{"formula": "FeNiSi2", "sg": "P4/mmm", "xc": "DFT-PBEsol", "ΔHf [eV per atom]": -0.46}
{"formula": "Ba2LaZrO6", "sg": "C2/m", "xc": "MACE-MPA-0 (machine-learned potential)", "remark": "without LO-TO splitting", "ω_max(Γ) [1/cm]": 626}
{"formula": "CsLiSO4", "sg": "F-43m", "xc": "RPA@r2SCAN", "ΔHf [eV per atom]": -2.07}
{"formula": "Y3Ir2CuAl3", "sg": "P-62m", "case": "on the lattice of Y3Ni2CuAl3", "xc": "DFT (LDA)", "DOS within ~0.2 eV of EF [states/eV per atom]": 0.527}
{"formula": "Sr2MgTeO6", "sg": "C2/m", "xc": "HSE06+BSE", "BSE refractive index at 589 nm": 1.979}
{"formula": "ScIrCoAl", "sg": "F-43m", "xc": "PET-OMat-S (machine-learned potential)", "remark": "without LO-TO splitting", "ω_max(Γ) [1/cm]": 308}
{"formula": "Ag2CdHfS2Te2", "sg": "Fmm2", "xc": "DFT-HSE06", "remark": "without LO-TO splitting", "ω_max(Γ) [1/cm]": 343}
{"formula": "FrAgF5", "sg": "C2/m", "case": "+2% biaxial strain in the (010) plane", "xc": "DFT-r2SCAN", "longest F–X distance (X = first-shell neighbor) [Å]": 2.100, "strain component in the direction normal to (010) [%]": -0.366}